Computed values

formula, symmetry, theory, remark, formation energy from the elements [eV per atom]
Sr2RuAgZn6, C2/m, BEEF-vdW, doubtful: it includes the strain energy of another functional's geometry, -0.10
InGa2Al3P6, "R3, No. 146", r²SCAN, -, -0.59
Au3Pd7, "C2/m, No. 12", PET-OMAD-S (machine-learned potential), -, -0.06
Sn2SSe3, Pmn21, SCAN+rVV10, doubtful: it includes the strain energy of another functional's geometry, -0.39
Sb2GaP2As, "I4mm, No. 107", PBEsol, -, 0.06
WNbPt2, Cmmm, BLYP, -, -0.40
NiAg2Sn3, "P3m1, No. 156", r²SCAN, -, 0.25
PbSn2HgS4, "P2/m, No. 10", LDA, doubtful: it includes the strain energy of another functional's geometry, -0.43
AgZn2GaSe4, "I-42m, No. 121", PET-OMat-S (machine-learned potential), -, -0.57
ScNbP2, "P4/mmm, No. 123", PBEsol, -, -1.12
IrPt2Si4, "C2/m, No. 12", PBEsol, -, -0.61
Pb3Cl4Br2, "P-3m1, No. 164", HSE06, -, -1.14
NbMnIn, P63/mmc, LDA, -, 0.13
BaHfN2, P4/nmm, PBEsol, -, -1.51
ReCo3, "P6_3/mmc, No. 194", optB88-vdW, doubtful: it includes the strain energy of another functional's geometry, -0.02
C6H7NS3, "P2_1/m, No. 11", r²SCAN, doubtful: it includes the strain energy of another functional's geometry, -0.03
Y5ScSb6, "C2/m, No. 12", HSE06, doubtful: it includes the strain energy of another functional's geometry, -1.35
Pt3Ag2Cu2, C2/m, PBEsol, -, -0.02
MoIr8, "I4/mmm, No. 139", vdW-DF-cx, doubtful: it includes the strain energy of another functional's geometry, -0.15
BaSBr, "C2/m, No. 12", r²SCAN, -, -2.02
CoAg2CuIn2, "P3m1, No. 156", r²SCAN, -, 0.12
Ti4TaSi5, "P4/mmm, No. 123", PBEsol, -, -0.51
chalcopyrite MgSnSb2, -, PBEsol+D3(BJ), doubtful: it includes the strain energy of another functional's geometry, -0.03
KCaSn2O6, "Cmmm, No. 65", r²SCAN, -, -1.96